Calculated properties

| Crystal | Space group | Case | Theory | Remark | Electron affinity [eV] | experimental value |
|---|---|---|---|---|---|---|
| TlYS2 | R-3m | (11-20) facet, 7.9 Å thick film | HSE06@PBE | - | 2.69 | - |
| low cristobalite (SiO2) | - | (001) facet, 10.6 Å thick film | HSE06@PBE | - | 3.83 | SiO2 (amorphous): electron affinity 0.9 eV (298 K) |
| ThCl4 | I4_1/amd | (110) facet, 9.0 Å thick film | DFT-r2SCAN | - | 4.43 | - |
| Ti3SnS8 | - | nanosheet | r2SCAN+rVV10 | - | 6.39 | - |
| Sc2GaAl3N6 | C2/m | (100) surface, 13.6 Å film | DFT-r2SCAN | - | 2.75 | - |
| In2CTe | R3m | (11-20) surface, 4.0 Å film | PBE+D3(BJ) | - | 3.96 | - |
| GaP | R-3m | (0001) facet, 6.3 Å thick film | PBEsol+D3+SOC | - | 3.07 | GaP (zincblende, F-43m): electron affinity 3.8 eV (298 K) |
| GaAlN2 | P4/mmm | (110) facet, 8.3 Å thick film | HSE06@PBE | - | 3.02 | - |
| Sc3AlN4 | P2_1/m | (010) facet, 7.7 Å thick film | DFT-PBEsol | - | 2.99 | - |
| YTaO4 | P21 | (100) surface, 10.2 Å film | HSE06@PBE | - | 3.16 | - |
| In3AsSb2 | Imm2 | (010) facet, 20.3 Å thick film | DFT-PBEsol | - | 4.43 | - |
| Si3GeSn2 | Imm2 | (100) surface, 8.2 Å film, hydrogen-capped | optB86b-vdW | - | 3.90 | - |
| CdZnS2 | R3m | (11-20) facet, 8.0 Å thick film | WC | - | 3.81 | - |
| α-Sn | Fd-3m | (001) surface, 9.8 Å film, hydrogen-capped | DFT-PBEsol | - | 4.18 | - |
| SnGeSe2 | P2_1/m | nanosheet, 1-layer | HSE06@PBE | - | 3.76 | - |
| cubic AlAs | - | (110) facet, 8.1 Å thick film | DFT-r2SCAN | - | 4.16 | AlAs (zincblende, F-43m): electron affinity 3.5 eV (298 K) |
| GeSi3 | P2/m | (001) facet, 20.3 Å layer with hydrogen surface passivation | DFT-PBE | - | 3.79 | - |
| Sc2In3AlN6 | - | (010) film, about 10 Å thick (on the ordered crystal's own axes) | HSE03 | - | 3.26 | - |
| LiAlH4 | P-43m | (110) facet, 8.5 Å thick film | DFT-r2SCAN | - | 2.72 | - |
| anatase HfO2 | I41/amd | (110) surface, 7.0 Å film | BLYP | - | 2.10 | HfO2 (phase not stated): electron affinity 2.5 eV |
| SnBiSbTe4 | R3m | nanosheet, 2-layer slab | DFT (LDA) | doubtful | 4.62 | - |
| NaZnP | P4/nmm | (100) facet, 10.0 Å thick film | HSEsol | - | 2.95 | - |
| InGaN2 | P3m1 | (11-20) facet, 5.0 Å thick film | vdW-DF2 | - | 4.98 | - |
| In2AlAs2Sb | Imm2 | (100) surface, 6.5 Å film | DFT (LDA) | - | 4.68 | - |